DFT results

Compound, Symmetry, Case, Theory, Remark, Specific surface energy [J/m²]
RuNiSi₄(101) surface, "P4/mmm, No. 123", 6.4 Å film, PBE, -, 1.07
Cd2AsBr, P3m1, "(11-20) surface, 8.3 Å film", PBE, doubtful: it includes the strain energy of another functional's geometry, 0.22
t-hafnium oxide(100) surface, -, 9.0 Å film, SevenNet-l3i5 (machine-learned potential), -, 1.40
IrPdSi₂(100) surface, "Pmn2₁, No. 31", 7.0 Å film, PET-MAD-S 1.6 (machine-learned potential), -, 1.86
NiTeSe(11-20) surface, "P3m1, No. 156", 9.3 Å film, PBE, doubtful: it includes the strain energy of another functional's geometry, 0.57
InBP2, R3m, "(11-20) surface, 7.3 Å film", PET-OMat-S (machine-learned potential), -, 0.14
SrAg₂(110) surface, "Imma, No. 74", 4.0 Å film, PBE, doubtful: it includes the strain energy of another functional's geometry, 0.86
wurtzite beryllium oxide(10-10) surface, -, 7.0 Å film, PET-OMat-S (machine-learned potential), -, 1.31
MoCr₂Ge₆(001) surface, "C222, No. 21", 6.7 Å film, LDA, doubtful, 1.68
Nb2CN, P-3m1, "(10-10) surface, 10.4 Å film", PBEsol, -, 2.64
OsS2, Pnnm, "(100) surface, 9.0 Å film", PBEsol, -, 2.35
AuCu₃Sn₄(010) surface, "C2/m, No. 12", 6.3 Å film, PET-OMat-S (machine-learned potential), -, 0.74
Ga₄AlP₂As₃(11-20) surface, "R3m, No. 160", 5.9 Å film, PBEsol, -, 0.81
rutile GeO2, P42/mnm, "(001) surface, 4.3 Å film", PBEsol, -, 2.39
Pd5Cu2, C2/m, "(100) surface, 16.4 Å film", PBEsol, doubtful: it includes the strain energy of another functional's geometry, 1.84
PtAl2, I4/mcm, "(100) surface, 6.1 Å film", MEAM (force field), -, 0.88
Pb₅SSe₂Te₂(010) surface, "R3m, No. 160", 4.4 Å film, LDA, doubtful: it includes the strain energy of another functional's geometry, 0.33
Al₅GaSb₆(010) surface, "Cm, No. 8", 6.6 Å film, vdW-DF2, doubtful: it includes the strain energy of another functional's geometry, 0.58
hexagonal Laves phase HfAl₂(10-10) surface, -, 4.5 Å film, PBEsol, -, 1.84
AuPt, P4/mmm, "(110) surface, 7.9 Å film", PBE, doubtful: it includes the strain energy of another functional's geometry, 1.25
AgCu(001) surface, "P4/nmm, No. 129", 7.2 Å film, LDA, doubtful: it includes the strain energy of another functional's geometry, 1.26
CoCu(11-20) surface, "P-6m2, No. 187", 9.9 Å film, MEAM (force field), -, 1.69
Hf₂Zr₂AuCu(100) surface, "C2/m, No. 12", 5.6 Å film, PBEsol, -, 2.51
Mg2ZnSi3N6, Cm, "(010) surface, 9.2 Å film", r2SCAN, -, 1.16
chalcopyrite cadmium germanium arsenide(110) surface, -, 8.6 Å film, BLYP, doubtful: it includes the strain energy of another functional's geometry, 0.29
CaMg₂Sb₂(0001) surface, "P-3m1, No. 164", 7.6 Å film, PET-MAD-S 1.6 (machine-learned potential), -, 0.59
GaAl₄N₅(100) surface, "C2/m, No. 12", 12.6 Å film, PBE, -, 3.84
cubic tin dioxide(001) surface, "Pa-3, No. 205", 10.2 Å film, rigid-ion Morse (force field), -, 2.30
Ni2Cu3, C2/m, "(100) surface, 7.2 Å film", SevenNet-l3i5 (machine-learned potential), -, 1.88
tetragonal gamma-lithium aluminate(001) surface, -, 9.4 Å film, PW91, doubtful: it includes the strain energy of another functional's geometry, 1.62
Hf2Ti2CN3, R-3m, "(11-20) surface, 4.7 Å film", PET-MAD-S 1.6 (machine-learned potential), -, 3.39
CdSnAs₂ (cadmium tin arsenide), "R-3m, No. 166", "(11-20)-oriented surface, 4.0 Å film", LDA, doubtful: it includes the strain energy of another functional's geometry, 0.48